* BaCaMg$_4$As$_4$ (Cmmm, #65): SCAN formation energy from the elements -1.0 eV atom⁻¹
* GeSbF$_5$ (P1, #1): PET-MAD-S 1.6 (machine-learned potential) (remark: doubtful: it includes the strain energy of another functional's geometry) formation energy from the elements -2.3 eV atom⁻¹
* Fe$_6$ZnGe (P4/mmm, #123): DFT-PBEsol formation energy from the elements -0.1 eV atom⁻¹
* ZrTaAg$_8$ (Cmmm, #65): r2SCAN-L (remark: doubtful: it includes the strain energy of another functional's geometry) formation energy from the elements 0.1 eV atom⁻¹